* Hf(OiPr)4 adsorbed on β-Si3N4(0001) with 6.0 F and 6.0 NH per nm², adsorbed without dissociation, 0.67/nm²: r2SCAN+rVV10 length of the shortest adsorbate-to-surface Hf-F bond 2.36 Å, min. d(H···O), H-bond with surface N-H as the donor 2.15 Å, largest change in d(Hf–O) from the free to the adsorbed molecule 0.046 Å, largest change in d(C–O) from the free to the adsorbed molecule 0.016 Å
* Hf(NEtMe)4 adsorbed on fluorinated monoclinic ZrO2(-111), with 18.0 F per nm², adsorbed without dissociation, 0.75/nm²: r2SCAN+rVV10 (remark: partly dissociated, with a bond stretched by over 18%; the surface is metastable, as it has a lower form; a bond of the surface opens) length of the shortest adsorbate-to-surface Hf-F bond 2.30 Å, length of the shortest adsorbate-to-surface N-Zr bond 2.15 Å, largest change in d(Hf–N) from the free to the adsorbed molecule 0.401 Å, largest change in d(C–N) from the free to the adsorbed molecule 0.053 Å, largest change in d(C–H) from the free to the adsorbed molecule -0.012 Å